With HSE06+D3(BJ)//r2SCAN+rVV10, we obtain for a 2-atom Mo cluster on bare monoclinic WO3(001) (lowest form found, unreacted with the surface) (remark: the same calculation in r2SCAN+rVV10 missed its lab check; may include a change of the surface itself) a per-atom atomization energy of the supported cluster, to free atoms and the bare surface of 3.49 eV.